Simulation summary

According to HSE, Sc at the Zr position next to C at the O position (Sc_Zr–C_O) in m-zirconium oxide (charge 0, spin 1/2, on the O site with 3 Zr at a mean 2.09 Å, about C1 symmetry, nucleus: Zr with 6 O at 2.11 to 2.29 Å and 1 C at 2.22 Å, 2.22 Å from the atom with the most spin) (remark: this charge is never the stable one; the isotropic part is numerically unsure by about 3 MHz; the isotropic part lacks core polarization) has an isotropic hyperfine parameter a for zirconium-91 of -20.6 MHz.
According to DD-PBE0 on HSE06 geometries, W at the Hf position next to Si at the Hf position (W_Hf–Si_Hf) in HfZrO₄ (hafnium zirconate) (space group #7) (polar orthorhombic phase, Hf and Zr in alternate (001) planes, charge -1, spin 3/2, about C1 symmetry, nucleus: Zr with 7 O at 2.05 to 2.28 Å, 3.42 Å from the atom with the most spin) (remark: hardly checked against measurements for such a metal; the isotropic part is numerically unsure by about 3 MHz; the isotropic part lacks core polarization) has an isotropic hyperfine parameter a for zirconium-91 of -4.45 MHz.